Y (single atom) / free-standing pristine 1L 1T-HfSe₂ was studied in RPBE on r2SCAN+rVV10 geometries (remark: not checked against measurements; may not be converged; assumes that the spin changes freely), where its barrier to pass through the sheet from where it lands equals 2.44 eV.